Simulation summary

CuN2 (space group R-3m), on the lattice of CuO2 by LDA (remark: without LO-TO splitting) → highest Γ-point phonon frequency 578 1/cm
Li2CdGeSe3Te (space group Cm) by HSE06 (remark: doubtful: it includes the strain energy of another functional's geometry) → formation energy per atom -0.80 eV atom⁻¹
Ag1 H4 N1 Se4 W1 (space group I-4), on the lattice of AgH4WNS4 by mBJ → absorption edge at α = 10 μm⁻¹ 1.761 eV, reflectance (589 nm) 33.31 %, refractive index at 589 nm 2.903, k at 589 nm 1.476, refractive index at 193 nm 1.817, k at 193 nm 1.166
cubic perovskite CaVO3, on the lattice of SrVO3 by PBEsol+DMFT → largest paramagnetic-state d-shell local moment at long times 0.400 Bohr magnetons, maximum instantaneous local moment of a d shell 1.578 Bohr magnetons, mass enhancement factor 1.654